Calculated properties

- La3GaO (space group Pm-3m), on the lattice of La3AlO: HSE06 density of states within about 0.2 eV of the Fermi level 0.346 states/eV per atom
- TaNb2TiN4 (space group P3m1, No. 156): AM05 density of states within about 0.2 eV of the Fermi level 0.361 states/eV per atom
- Ti6ZnSn (space group Pm-3, No. 200), using the Ti6ZnGa cell parameters: BEEF-vdW density of states within about 0.2 eV of the Fermi level 1.203 states/eV per atom
- Hf2GaN (space group R3m, No. 160): r2SCAN density of states within about 0.2 eV of the Fermi level 0.317 states/eV per atom, mean Fermi velocity 5.644 10⁵ m/s, Drude plasma energy (mean over directions) 4.395 eV, Drude plasma energy (in the basal plane) 4.840 eV, Drude plasma energy (along c) 3.332 eV, resistivity times mean free path, ρλ (mean over directions) 15.91 10⁻¹⁶ Ω m²
- GaP (space group I4/m, No. 87), 1 GPa: PBEsol density of states within about 0.2 eV of the Fermi level 0.341 states/eV per atom
- Ta2NbWS6 (space group R3, No. 146): TM density of states within about 0.2 eV of the Fermi level 0.561 states/eV per atom
- ErPtBi (space group F-43m, No. 216), using the ErPtSb cell parameters: WC density of states within about 0.2 eV of the Fermi level 5.901 states/eV per atom, mean Fermi velocity 0.381 10⁵ m/s, spin polarisation near the Fermi level -94.76 %, largest spin moment on one atom 2.591 μB
- Ti2NiAg (space group P4mm, No. 99): HSE06 density of states within about 0.2 eV of the Fermi level 0.458 states/eV per atom, mean Fermi velocity 4.556 10⁵ m/s
- ZrTaTi2 (space group Fm-3m, No. 225): HSE06 density of states within about 0.2 eV of the Fermi level 1.677 states/eV per atom, mean Fermi velocity 3.152 10⁵ m/s
- CaCd2Ag2 (space group I4/mmm, No. 139): WC density of states within about 0.2 eV of the Fermi level 0.458 states/eV per atom
- NiSi (space group Pmmn, No. 59), +2.25% [001]/[010] shear strain: MS-B86bl density of states within about 0.2 eV of the Fermi level 0.267 states/eV per atom, mean Fermi velocity 5.905 10⁵ m/s, energy relative to the unstrained cell 2.339 meV/atom, shear stress 2.954 GPa
- CaCu2Al (space group P63/mmc, No. 194), using the BaCu2Al cell parameters: PBEsol density of states within about 0.2 eV of the Fermi level 0.472 states/eV per atom
- TiRu3 (space group Pm-3m): PBEsol density of states within about 0.2 eV of the Fermi level 1.157 states/eV per atom, mean Fermi velocity 4.328 10⁵ m/s, shear modulus (Hill average) 117.8 GPa, Young's modulus (Hill average) 309.4 GPa, elastic constant C11 382.3 GPa, elastic constant C12 222.7 GPa
- MgPtCuGa (space group F-43m, No. 216): WC density of states within about 0.2 eV of the Fermi level 0.301 states/eV per atom, mean Fermi velocity 10.60 10⁵ m/s
- Y3Au2Ag (space group P4/mmm, No. 123): HISS+SOC density of states within about 0.2 eV of the Fermi level 0.468 states/eV per atom
- V3B4 (space group Immm, No. 71), using the Ti3B4 cell parameters: r2SCAN density of states within about 0.2 eV of the Fermi level 0.488 states/eV per atom